Computed values

compound; symmetry; case; theory; remark; result
the aqueous cleavage of the Si-O bond of SiF3-OSi(OH)3 (a cluster model of SiO2) by acid hydrolysis with H3O⁺; -; 2 further explicit waters, etchant at 1 mol/L, associative path; PBE0-D3(BJ)/SMD//B3LYP-D4; "this method missed its lab check; probably too high, as the hydronium must stay beside the bond"; "ΔG(separated reactants → reactant complex) at 25 °C 20.9 kJ mol⁻¹; relative Gibbs energy of TS1 (Si-O formation, 25 °C, separated reactants taken as zero) 48.0 kJ mol⁻¹; relative Gibbs energy of intermediate 1 (adduct, 25 °C, separated reactants = 0) 40.9 kJ mol⁻¹; Gibbs free energy change ΔG on going from the separated reactants to the second TS (Si–O bond formation) at 25 °C 74.7 kJ mol⁻¹; Gibbs energy ΔG of the 2nd intermediate (addition complex) relative to the infinitely separated reactants at 25 °C 67.9 kJ mol⁻¹; Gibbs energy of the third reaction intermediate (adduct) minus the summed Gibbs energies of the individual reactants at 25 °C 64.6 kJ mol⁻¹"
2H-phase WSe2 (P63/mmc) with 6.25% substitution of Cl for Se (dopant density 2.0×10²¹ cm⁻³); -; periodically doped bulk layered solid, neutral dopants, cell held at the pristine r2SCAN+rVV10 size and shape, no spin-orbit interaction; TASK on r2SCAN+rVV10 geometries; not checked against measurements; "separation above the conduction band edge of the valley at 0.25 of the way from K to H, undoped host 0.096 eV; variation with doping of Ec − E_CBM for the valley at 0.25 of the way from K to H 0.170 eV; undoped-host depth of the valence-band extremum at K below the valence-band edge 0.222 eV; Δ depth of the K valence valley below the valence band edge, doped vs. undoped -0.048 eV"
amorphous mixed oxide of indium, gallium and zinc in the atomic proportions 1:4:1; -; "O atom (bonded to 2 In and 1 Zn; to 2 In, 1 Ga and 1 Zn without the defect; 2.87 Å from the defect) at an O vacancy (charge +2; the missing O was bonded to 2 Ga and 2 Zn; nearest metals Ga at 2.0 Å, Zn at 2.4 Å, Ga at 2.8 Å, Zn at 2.9 Å and Zn at 3.3 Å)"; LAK on r2SCAN geometries; "such values missed their lab check; a learned potential made the glass"; oxygen-17 quadrupolar coupling C_Q -2.03 MHz
wurtzite GaN; -; defect pair of substitutional Mn on the Ga site and substitutional Al on the Ga site (Mn_Ga–Al_Ga), charge 0, spin 2, about Cs symmetry, nucleus: N with 1 Al at 1.87 Å, 2 Ga at 1.94 Å and 1 Mn at 2.02 Å, 2.02 Å from the atom with the most spin; r2SCAN on HSE06 geometries; -; "¹⁴N nuclear quadrupole coupling constant -1.36 MHz; net unpaired spin inside the atomic Voronoi polyhedron 0.076 electrons"
amorphous In-Ga-O with In:Ga = 3:1; -; metal atom (of those within 4 Å) whose 1s level changes most at an O vacancy (charge +2); LAK on r2SCAN geometries; "such values missed their lab check; a learned potential made the glass; some sites aren't minima in HSE06; some sites include a lasting rearrangement of the glass"; "site-averaged magnitude of the ⁷¹Ga NMR quadrupolar coupling C_Q (8 such Ga sites) 20.0 MHz; smallest absolute ⁷¹Ga NQCC (C_Q) across 8 sites where that atom is Ga 10.4 MHz; magnitude of the strongest ⁷¹Ga NMR quadrupolar coupling C_Q among 8 such Ga sites 30.7 MHz; 1σ variability of the ⁷¹Ga QCC magnitude (C_Q) among 8 Ga sites 7.1 MHz; mean absolute quadrupolar coupling constant C_Q (e²qQ/h) of ⁷¹Ga over the 5 sites with 4 O neighbours 22.4 MHz; mean absolute quadrupolar coupling constant C_Q (e²qQ/h) of ⁷¹Ga over the 3 sites with 5 O neighbours 16.2 MHz"
amorphous SiO2 with 4.1 OH per nm²; -; "reaction O-H* + O-GeH3* → (O)2GeH2* + H2 (later ligand exchange; following O-H* + Ge2H6 → O-GeH3* + GeH4; the grafted Ge is bonded to one O of the surface; GeH3 = germyl), 1.45 nm² cell"; r2SCAN+rVV10; one patch of a glass that a learned potential made; "R(H-H) in the transition-state geometry, new bond 0.90 angstrom; TS distance between the Ge and O atoms that become bonded 2.15 angstrom; transition-state interatomic distance of the O–H bond broken in the reaction 1.41 angstrom; transition-state interatomic distance of the Ge–H bond broken in the reaction 1.82 angstrom; lower bound on the imaginary vibrational wavenumber of the transition state 1011 1/cm"
bare C54-TiSi2(001); -; C atom (bonded to F, and to 2 Si and 2 Ti of the surface) of intact adsorbed CF, coverage 0.64 per nm²; r2SCAN+rVV10; "the thin slab distorts; the surface is metastable, as it has a lower form; at best metastable, as a reacted form is lower"; "bonded C–F distance 1.40 angstrom; C(adsorbate)-Si(surface) bond distance 1.86 angstrom; C(adsorbate)-Ti(surface) bond distance 2.45 angstrom; height z (z = 0 at the top heavy atom of the adsorbate-free surface) 0.9 angstrom"
S2Zr; P-3m1, no. 164; 1T, shear along [-1100] on (0001), with the other stress components fully relaxed; r2SCAN+rVV10; the indices depend on the axes' setting, which may be turned 180° about c from the usual one; effective elastic constant of the slowest sound wave at shear strain γ = 10.5% 0.8 GPa
aqueous cleavage of the Si-Sb bond of SiH2(OH)-SbH2 (a cluster model of antimony-doped silicon) by water (helped by H3PO4); -; direct mechanism with no adduct intermediate, 3 additional explicit waters, etchant concentration 1 mol/L; r2SCAN-D4/SMD//B3LYP-D4; "this method missed its lab check; the change with temperature is unreliable"; "log₁₀(k_TST/s⁻¹) per bond (80 °C, [etchant] = 1 M) 1.2; log₁₀(k_TST/s⁻¹) per bond (160 °C, [etchant] = 1 M) 1.4"
initially bare InP(110), after adsorbing 6.1 HCl per nm²; -; reaction HCl(g) → HCl(surface, split or whole), 1.47 nm² cell; RPBE//r2SCAN+rVV10; "r2SCAN+rVV10 missed its lab check on metals; a rebuilt layer, which a real surface needn't reach"; mean reaction energy between 4.1 nm⁻² and this coverage -0.17 eV
H_i near the SiO2/GaN(1-100) interface; -; depth of 2.1 Å in amorphous SiO2 from interface 1, 1 O neighbor(s) in charge state +1, 1 Ga neighbor(s) in charge state -1; HSE06; "one site in one model; one charge is only metastable; the H stays a proton, with its electrons on the stack's own atoms; this method missed its lab check; includes rebonding"; "vertical CTL from q = 0 to q = +1 with respect to the GaN VBM 2.04 eV; E_relax after vertical transition (0 → +1) 1.50 eV; mass-weighted atomic displacement on charge capture or emission, ΔQ (+1/0) 10.9 amu^½ Å"
IrSi; Pnma, no. 62; diffusion of interstitial S, kick-out of Si by S, highest saddle point for 3D diffusion, S coordinated by 2 Si and 3 Ir; r²SCAN; -; "shortest S-Si interatomic distance 2.09 angstrom; shortest S-Ir interatomic distance 2.22 angstrom; S offset from the nearest ideal Ir position 1.64 angstrom; S jump distance 2.12 angstrom"